[ωB97M-V//ωB97X-D3(BJ)] gas-phase dissociation VO(OiPr)2⁺ → V(OiPr)2 + O⁺ (remark: not checked against measurements): 0 K dissociation energy = 11.61 eV
[ωB97M-V//ωB97X-D3(BJ)] gas-phase dissociation AlMe3(AsH3)⁺ → AlMe3⁺ + AsH3 (remark: not checked against measurements): 0 K dissociation energy = 0.94 eV
[ωB97M-V//ωB97X-D3(BJ)] gas-phase dissociation As(tBu)⁺ (rearranged) → As⁺ + tBu (remark: not checked against measurements; an atom's spin-orbit lowering may be too small): 0 K dissociation energy = 3.95 eV
[ωB97M-V//ωB97X-D3(BJ)] gas-phase dissociation BCl2(OMe)⁺ → BCl2 + OCH3⁺ (rearranged) (remark: not checked against measurements): 0 K dissociation energy = 2.07 eV
[ωB97M-V//ωB97X-D3(BJ)] dissociation of rearranged SeO2F⁺ into SeO2 and F⁺ in the gas phase (remark: not checked against measurements): 0 K dissociation energy = 8.58 eV
[ωB97M-V//ωB97X-D3(BJ)] dissociation of rearranged PH(CF3)⁺ into P(CF3) and H⁺ in the gas phase (remark: not checked against measurements): 0 K dissociation energy = 8.54 eV
[ωB97M-V//ωB97X-D3(BJ)] gas-phase dissociation Ge(hmds)⁻ → Ge + hmds⁻, hmds: bis(trimethylsilyl)amido (remark: not checked against measurements; an atom's spin-orbit lowering may be too small): 0 K dissociation energy = 1.92 eV
[ωB97M-V//ωB97X-D3(BJ)] the gas-phase dissociation GaMe(nBu)⁺ → GaMe⁺ + nBu (remark: not checked against measurements): 0 K dissociation energy = 3.48 eV
[ωB97M-V//ωB97X-D3(BJ)] breakup of the free negative ion (COF)2⁻ into OCFCO and F⁻ fragments, parent molecule: oxalyl fluoride (remark: not checked against measurements): 0 K dissociation energy = 3.13 eV
[ωB97M-V//ωB97X-D3(BJ)] gas-phase reaction Y(SH)⁺ → Y + SH⁺ (remark: not checked against measurements; an atom's spin-orbit lowering may be too small): 0 K dissociation energy = 7.84 eV
[ωB97M-V//ωB97X-D3(BJ)] gas-phase dissociation GaH2(OiPr)⁺ → GaH(OiPr)⁺ + H (remark: not checked against measurements): 0 K dissociation energy = 1.06 eV
[ωB97M-V//ωB97X-D3(BJ)] gas-phase dissociation HfF4(NCMe)⁻ → HfF3(NCMe)⁻ + F, NCMe: acetonitrile (remark: not checked against measurements): 0 K dissociation energy = 6.11 eV
[ωB97M-V//ωB97X-D3(BJ)] gas-phase dissociation AlMe2(OH)⁺ → AlMe(OH)⁺ + CH3 (remark: not checked against measurements): 0 K dissociation energy = 0.89 eV
[ωB97M-V//ωB97X-D3(BJ)] gas-phase dissociation AlH2(hmds)⁺ → AlH2⁺ + hmds, hmds: bis(trimethylsilyl)amido (remark: not checked against measurements): 0 K dissociation energy = 3.66 eV
[ωB97M-V//ωB97X-D3(BJ)] gas-phase dissociation Ru(Me-amd)(CO)⁺ → Ru(CO)⁺ + Me-amd, Me-amd: N,N'-dimethylacetamidinato (remark: not checked against measurements): 0 K dissociation energy = 4.36 eV
[ωB97M-V//ωB97X-D3(BJ)] reaction FeO⁺(g) → Fe⁺(g) + O(g) (remark: not checked against measurements; the double hybrid and the other functionals disagree; a ground state's spin is unsure): 0 K dissociation energy = 3.22 eV